Simulation summary

Within PET-OMat-S (machine-learned potential), AgAuNi₂ [C2/m] is found to have a shear modulus (VRH average) of 48.63 GPa, an aggregate Young's modulus Y (VRH) of 131.2 GPa, a Poisson's ratio (Voigt–Reuss–Hill average) of 0.349, a polycrystalline P-wave velocity of 4.147 km s⁻¹, a v_t (polycrystal) of 1.998 km s⁻¹ and an elastic-constant Debye temperature T_D of 274.9 K.